First-principles data

orthorhombic RbHS (rubidium hydrogen sulfide) [Cmc21], at 3 gigapascals; DFT (LDA); enthalpy relative to the Cmcm structure -13.08 meV/atom